Computed values

| Compound | Space group | Case | measured | Functional | Remark | Result |
|---|---|---|---|---|---|---|
| Ti<sub>2</sub>Mo<sub>2</sub>N<sub>3</sub> | C2/m, #12 | - | - | DFT-PBEsol | - | volume 10.6 Å³/atom |
| wurtzite ZnSe | P63mc | +0.5% uniaxial strain along [11-20] | unstrained ZnSe (F-43m): static permittivity = 8.7 | PBEsol+U | - | static dielectric constant 9.8 |
| InSb-IV | Cmcm | +2.4% uniaxial strain along [001] | - | MACE-MPA-0 (machine-learned potential) | doubtful: it relaxed to a cell whose proportions differ from the given one's by over 8% | lowest optical phonon at the zone centre (negative if imaginary) 13.26 cm⁻¹ |
| In<sub>2</sub>At<sub>3</sub> | I4<sub>1</sub>/amd, #141 | - | - | vdW-DF-cx | doubtful: it includes the strain energy of another functional's geometry | formation energy -0.41 eV/atom |
| ZnIn<sub>2</sub>HfO<sub>6</sub> | R3, #146 | - | - | rMS-RPBEl | - | mean electron effective mass 0.27 m_e |
| Co<sub>3</sub>PdMn<sub>4</sub> | Im-3m, #229 | cell parameters taken from Co<sub>3</sub>NiMn<sub>4</sub> | - | DFT-HSE06 | - | net magnetic moment 2.56 μB/atom |
| LaScGa<sub>2</sub> | P4/mmm, #123 | - | - | PET-OMat-S (machine-learned potential) | without LO-TO splitting | highest zone-center phonon frequency 192 cm-1 |
| MoW<sub>2</sub>Ru<sub>9</sub> | P-3m1, #164 | - | - | DFT-HSE06 | - | calculated band gap 0.00 eV |
| Mg<sub>2</sub>ZrZn<sub>6</sub> | P6/mmm, #191 | - | - | DFT-r2SCAN | - | volume 16.6 Å³/atom |
| SrMg<sub>3</sub>S<sub>4</sub> | Cmmm, #65 | - | - | GLLB-SC | - | hole mass (harmonic mean over directions) 0.664 m_e |
| Ru<sub>2</sub>Si | P-62m, #189 | cell parameters taken from Co<sub>2</sub>Si | - | AM05 | - | density of states within about 0.2 eV of the Fermi level 0.558 states/eV per atom |
| ditantalum silicide (Ta<sub>2</sub>Si) | I4/mcm, #140 | ε<sub>biax</sub> = -3% in the (001) plane | unstrained Ta2Si (I4/mcm): band gap = 0 eV (metallic, no gap) | DFT-HSE06 | - | calculated band gap 0.00 eV |